Simulation summary

r²SCAN run on Mo₃TaN₄ (space group No. 166), at 3 GPa finished: density of states within about 0.2 eV of the Fermi energy = 0.612 states/eV per atom
GGA-PBE run on NbWS4, sheet, +0.8% biaxial strain in its plane finished: density of states within about 0.2 eV of the Fermi energy = 0.435 states/eV per atom, strain energy = 1.454 meV atom⁻¹, average in-plane stress (tensile positive) = 1.209 N/m
LDA (VWN) run on SnRuSr₂O₆ (space group No. 87) finished: density of states within about 0.2 eV of the Fermi energy = 0.503 states/eV per atom, spin polarization near the Fermi level = -95.69 %, highest spin moment of any atom = 1.189 μB
r²SCAN run on Al₃Co₂Sm (space group No. 191), +1.5% biaxial strain in the (0001) plane (remark: doubtful) finished: density of states within about 0.2 eV of the Fermi energy = 1.018 states/eV per atom